{"formula": "amorphous Al2O3 bearing 7.2 OH groups per square nanometer", "case": "Al atom (bonded to 3 Cl, and to O of the surface) of intact adsorbed AlCl3, surface coverage 0.90 nm⁻²", "xc": "PBEsol ΔSCF on r2SCAN+rVV10 geometries", "remark": "not checked against measurements; one small patch, and a learned potential made the glass; the surface is metastable, as it has a lower form; a bond of the surface opens", "shift in Al 2p3/2 core ionisation energy relative to aluminum attached to 3 Cl in AlCl3 gas [eV]": -2.66}